{"formula": "gaseous MgCp(OtBu)", "case": "name: (tert-butoxo)(cyclopentadienyl)magnesium", "xc": "PBE0-D3(BJ)//ωB97X-D3(BJ)", "remark": "not checked against measurements; the ion is at best metastable", "EA_adiab [eV]": 0.14, "vertical detachment energy (VDE) of the anion [eV]": 0.90}
{"formula": "theta-Al2O3", "case": "complex formed by a Hf-on-Al substitution and a Mg-on-Al substitution, charge +1, spin 1/2, on the Al site with 6 O at a mean 1.93 Å and the Al site with 6 O at a mean 1.93 Å, about C1 symmetry, nucleus: Mg with 6 O at 1.97 to 2.09 Å, part of the defect, 2.08 Å from the atom with the most spin", "xc": "r2SCAN on HSE06 geometries", "remark": "HSE06, which gave the structure, may spread the hole too far; the isotropic part lacks core polarization", "isotropic HFCC of magnesium-25 [MHz]": 1.73, "b(²⁵Mg) = (A∥ − a)/2 [MHz]": -0.15}
{"formula": "surface-fluorinated monoclinic HfO2(-111) (F coverage: 18.3 atoms/nm²)", "case": "reaction Hf* + 4 F* + H2(g) → Hf vacancy + HfHF3(g) + HF(g) at a top Hf atom (originally bonded to 6 F; already out on the surface, 6.3 Å from its lattice site), with surface reconstruction, 1.31 nm² surface cell", "xc": "HSE06-D3(BJ)//r2SCAN+rVV10", "remark": "r2SCAN+rVV10 missed its lab check on which materials etch; the surface has many rebuilt forms, and lower ones may exist; the surface is metastable, as it has a lower form", "total reaction energy per atom removed [eV]": 4.42}
{"formula": "InGaZnO4 quenched into the amorphous state at 270 K ps⁻¹", "case": "Ga atom (bonded to 4 O; 3.14 Å from the defect) at an O vacancy (charge +2; the missing O was bonded to 1 In and 2 Ga; nearest metals Ga at 2.0 Å, In at 2.1 Å, In at 2.8 Å, Ga at 3.0 Å and Ga at 3.1 Å)", "xc": "r2SCAN", "remark": "not checked against measurements; a learned potential made the glass; without the cell's charged background, about 0.2 eV higher per unit of positive charge; with the core hole its sign may differ", "initial-state Ga 1s core-level shift (CLS) from the mean Ga binding energy in the defect-free film [eV]": 0.41, "initial-state Ga 1s core-level shift (CLS) from the same atom's binding energy in the pristine structure [eV]": 0.11}
{"formula": "reaction Mo(Cp)* + H* → Mo* + CpH* on Si-terminated Mo5Si3(110)", "xc": "RPBE//rev-vdW-DF2", "remark": "this method puts whole depositions too far uphill", "reaction energy relative to isolated adsorbed species, without coadsorbate interactions [eV]": 2.42}
{"formula": "interstitial Zn atom in the vicinity of the a-Al2O3/a-InGa3Zn2O8 interface", "case": "0.7 Å into the amorphous InGa3Zn2O8 from interface 2, bonded to 4 O at charge +2, Fermi level at the VBM of amorphous InGa3Zn2O8, against hcp Zn", "xc": "HSE06", "remark": "one site in one model; includes a wider rearrangement of the stack; a hybrid's energy for a metal is a doubtful reference; not checked against measurements", "E_form(q = +2) [eV]": -5.02}
{"formula": "amorphous Ga-Zn-O with Ga:Zn = 1:2", "case": "O atom (of a hydroxyl; neighbours Ga at 1.92 Å (which has 4 O), Zn at 2.01 Å (4 O), Zn at 2.28 Å (5 O); H at 1.025 Å; 1.02 Å from the defect) at interstitial H (charge +1; as a hydroxyl; nearest metals Ga at 2.2 Å, Ga at 2.4 Å, Zn at 2.5 Å, Zn at 2.7 Å and Zn at 2.9 Å)", "xc": "HSE06 ΔSCF on r2SCAN geometries", "remark": "a learned potential made the glass; without the cell's charged background, about 0.2 eV higher per unit of positive charge", "O 1s core-level binding energy shift relative to the O average in the defect-free film [eV]": 1.12}
{"formula": "SiH2CH3 adsorbed on Ru/Si-terminated CsCl-type RuSi(110) precovered with 3.1 PF3 per nm²", "case": "slab cell with a surface area of 0.97 nm²", "xc": "rev-vdW-DF2", "q_Bader(ads) [e]": 0.20, "change in work function due to adsorption [eV]": -0.29, "highest harmonic vibrational frequency of the adsorbate [cm⁻¹]": 3045}